First-principles data

Calculations on Si solutes at the symmetric Σ3 (111)[1-10] tilt boundary in bcc W (interstitial site, solute coverage 2.87 atoms/nm²) with LAK + Landauer transport (remark: the same calculation in r2SCAN missed its lab check on pure metals' clean boundaries; may not be converged) yield a specific resistance added to the clean boundary's of -0.11 fΩ m², a specific resistance of 1.56 fΩ m², a mean electron reflection probability of 53.5 % and a Landauer conductance per area of 0.3424 ×10¹⁵ S/m².